## ordered Ga₀.₇₅Al₀.₂₅As (space group Amm2, orthorhombic)
DD-RSH-CAM results
theoretical Eg (direct): 1.655 eV
experimental value: Ga0.75Al0.25As (alloy, F-43m): band gap = 1.81 eV (film, 300 K, direct, reflectivity)

## ordered LiHgP₀.₅Sb₀.₅ (space group R3m, rhombohedral), -1% axial strain in the [1-100] direction
OFR2 results
DOS near EF (about ±0.2 eV): 0.081 states/eV per atom

## Ti₄RhPd (space group P4/mmm, tetragonal)
HSE06 hybrid DFT results
formation energy from the elements: -0.64 eV per atom

## HfSe2I2 (space group C2/m)
r2SCAN+D3(BJ) results
remark: without LO-TO splitting
top zone-centre optical mode: 317 cm⁻¹

## ilmenite-type ZnTiO3 (space group R-3), +2.25% uniaxial strain along [0001], other dimensions held
HSE06+BSE results
binding energy Eb of the lowest-energy direct exciton: 0.415 eV
excitation energy of the lowest-lying bright excitonic state: 4.371 eV
589 nm refractive index with excitonic contributions included: 2.397

## NaZn2AlS4 (space group I-42m)
vdW-DF3-opt2 results
remark: doubtful
directional harmonic mean hole mass ⟨1/mh*⟩⁻¹: 0.523 m₀

## BeCd₂S₃ (space group I-4m2, tetragonal)
HSE06 hybrid DFT results
theoretical Eg (direct): 2.716 eV

## ScMo5 (space group C2/m), -0.75% biaxial strain in the (001) plane
SevenNet-0 (machine-learned potential) results
E(ε) − E(0): 0.615 meV per atom
mean in-plane stress σ∥ (positive = tensile): -0.721 GPa

## yttrium orthoaluminate (space group R-3c, rhombohedral)
r2SCAN meta-GGA results
remark: without LO-TO splitting
top zone-centre optical mode: 783 cm⁻¹

## BaSn3Pd (space group I4mm)
SCAN+rVV10 results
formation energy from the elements: -0.75 eV per atom

## TiNbZn₂ (space group P4/mmm, tetragonal)
HSE06 hybrid DFT results
formation energy from the elements: -0.15 eV per atom

## ordered Sc₀.₅In₀.₅WN₃ (space group Pm, monoclinic), biaxially strained by -3% in the (100) plane, cell otherwise fixed
HSE06 hybrid DFT results
theoretical Eg (direct): 2.556 eV
E(ε) − E(0): 28.07 meV per atom
mean in-plane stress σ∥ (positive = tensile): -11.25 GPa

## lanthanum diselenide (space group Pma2, orthorhombic)
MACE-MPA-0 (machine-learned potential) results
average volume per atom: 26.2 Å³/atom

## ZrAuGa (space group F-43m, cubic)
GGA-PBEsol results
formation energy from the elements: -0.59 eV per atom

## BaCa3Si8 (space group R32)
PET-MAD-S 1.6 (machine-learned potential) results
formation energy from the elements: -0.38 eV per atom

## barium orthostannate (space group Fddd, orthorhombic)
HSE06 hybrid DFT results
lowest zone-center optical phonon frequency (negative if imaginary): 48.90 cm⁻¹